First-principles data

Crystal  Case  Theory  Calculated band gap in LDA [eV]  lab value
B2 barium monoselenide  compare: structure  DFT (LDA)  1.00  BaSe (Fm-3m): band gap 3.7 eV